{"formula": "m-HfO2(-111) fluorinated to 18.3 F atoms/nm²", "case": "one impact of a neutral 25 eV Cl atom, incident along the normal, aimed at a point 0.1 Å from the highest Hf atom, on a line that passes 0.54 Å from F 1.8 Å above the top and 0.10 Å from Hf at the top, slab at 0 K", "xc": "r²SCAN molecular dynamics", "remark": "one trajectory, not a mean", "kinetic energy of the atoms that stay (at the run's end, after 233 fs) [eV]": 5.74, "gain in potential energy (at the run's end, after 233 fs) [eV]": 10.75, "energy carried off by the damping that stands for the surrounding solid (at the run's end, after 233 fs) [eV]": 3.38}
{"formula": "bare Si(111), with adatoms and rest atoms (2×2)", "case": "one impact of a neutral 50 eV Ar atom, incident along the normal, on a line that passes 1.28 Å from Si 1.3 Å below the top and 1.35 Å from Si 1.8 Å below the top, slab at 0 K", "xc": "r²SCAN molecular dynamics", "remark": "one trajectory, not a mean", "kinetic energy of the atoms that stay (at the run's end, after 532 fs) [eV]": 6.70, "gain in potential energy (at the run's end, after 532 fs) [eV]": 18.90, "energy carried off by the damping that stands for the surrounding solid (at the run's end, after 532 fs) [eV]": 24.38}